{"compound": "Pd₅GaP", "space_group": "P4/mmm, #123", "system": "(101) surface plane, terminated by a half-occupied layer of Pd over Pd and Pd", "method": "r2SCAN", "work function φ [eV]": 4.5}